First-principles data

Crystal	Space group	Method	Result
tetragonal Ni4PdPt3	I4/mmm, No. 139	r2SCAN+rVV10	density of states within about 0.2 eV of the Fermi level 0.997 states/eV per atom; spin polarisation near the Fermi level -63.60 %; largest spin moment on one atom 0.943 μB
orthorhombic Ta2PtPd	Cmmm, No. 65	HSEsol	density of states within about 0.2 eV of the Fermi level 0.459 states/eV per atom; mean Fermi velocity 6.898 10⁵ m/s; shear modulus (Hill average) 115.8 GPa; Young's modulus (Hill average) 303.1 GPa; Poisson's ratio (Hill average) 0.308; longitudinal speed of sound in a polycrystal 4.874 km/s